When the reaction Al(CF3COO)* + 2 F* → Al vacancy + AlF2(CF3COO)(g) at a top Al atom (originally bonded to 3 O and 3 F) on fluorinated α-Al2O3 (0001) surface with an F coverage of 15.3 nm⁻² (periodic surface cell, 1.37 nm² in area) is calculated with rev-vdW-DF2//r2SCAN+rVV10 (remark: not checked against measurements), the energy to desorb the etch product is 2.98 eV.